DFT results

r2SCAN+rVV10 predicts that In6CdCl8 (R-3) has a first-neighbor distance r(Cd–Cl) of 2.61 Å and a first-neighbor distance r(In–Cl) of 2.82 Å. r2SCAN+rVV10 predicts that FeSbO2At (P21/m) has a hole mass along the b-axis of 0.47 m0. r²SCAN predicts that CuSr2LiP2 (P-6m2) has an E above hull of 20 meV atom⁻¹, a cohesive energy of 3.68 eV atom⁻¹ and a density ρ of 3.99 g/cm^3. r²SCAN gives CeMgPd5P2 (P4/mmm) an ε″ (interband, 0.5 eV) of 44, an ε″ (interband, 0.75 eV) of 37, an ε″ (interband, 1 eV) of 39, an ε″ (interband, 1.25 eV) of 38, an ε″ (interband, 1.5 eV) of 40 and an ε″ (interband, 2 eV) of 21.